LDA run on Rh2ZnAl (space group Fm-3m) finished: electronic DOS in a window of about ±0.2 eV centered on the Fermi energy = 0.273 states/eV per atom, average v_F = 7.879 10⁵ m/s
r²SCAN run on Ba2SiAl (space group R3m) finished: electronic DOS in a window of about ±0.2 eV centered on the Fermi energy = 0.900 states/eV per atom, average v_F = 3.206 10⁵ m/s, direction-averaged ω_p = 2.975 eV, in-plane Drude plasma frequency = 3.350 eV, c-axis Drude plasma frequency = 2.029 eV, direction-averaged ρλ = 20.86 10⁻¹⁶ Ω m²
WC run on VRu3 (space group Pm-3m) finished: electronic DOS in a window of about ±0.2 eV centered on the Fermi energy = 1.182 states/eV per atom, average v_F = 4.395 10⁵ m/s
r²SCAN run on Y4Ga2N (space group I4/mmm) finished: electronic DOS in a window of about ±0.2 eV centered on the Fermi energy = 0.468 states/eV per atom
LDA run on TiIrCoAl (space group F-43m) finished: electronic DOS in a window of about ±0.2 eV centered on the Fermi energy = 0.629 states/eV per atom, average v_F = 2.739 10⁵ m/s, DOS spin polarization near E_F = 9.69 %, maximum local spin moment = 0.711 Bohr magnetons
r²SCAN run on ZrAu2Ga (space group I4/mmm) finished: electronic DOS in a window of about ±0.2 eV centered on the Fermi energy = 0.422 states/eV per atom, average v_F = 6.370 10⁵ m/s, direction-averaged ω_p = 5.357 eV, in-plane Drude plasma frequency = 4.953 eV, c-axis Drude plasma frequency = 6.084 eV, direction-averaged ρλ = 12.00 10⁻¹⁶ Ω m²
LDA run on SrMgIn2Al (space group I-4m2) finished: electronic DOS in a window of about ±0.2 eV centered on the Fermi energy = 0.282 states/eV per atom
WC run on Ta2NbW3C3 (space group P3m1) finished: electronic DOS in a window of about ±0.2 eV centered on the Fermi energy = 0.334 states/eV per atom